a single Cu adatom at a close-packed step, with Ag in every second site of its edge, of Cu(100) was studied in transition-state theory on PBEsol with r2SCAN+rVV10's prefactor (remark: the same calculation in r2SCAN+rVV10 missed its lab check on barriers; the adatom is metastable, as it's lower once it enters or rearranges the surface; the added element's arrangement is assumed), where its Γ<sub>hop</sub> per path on the terrace at 25 °C equals 84 s⁻¹, its Γ<sub>hop</sub> per path on the terrace at 100 °C equals 12000 s⁻¹, its Γ<sub>hop</sub> per path on the terrace at 250 °C equals 3.2e+06 s⁻¹ and its Γ<sub>hop</sub> per path on the terrace at 400 °C equals 7.1e+07 s⁻¹.